rev-vdW-DF2 run on WMoTe4 in P-3m1, -2% uniaxial strain along [0001] finished: unit-cell parameter a = 3.541 Å, c = 27.61 Å, ρ_calc = 8.751 g/cc, average nearest-neighbor distance = 2.732 Å, smallest first-neighbour distance of tellurium = 2.729 Å, longest Te–neighbour distance in the first coordination sphere = 2.735 Å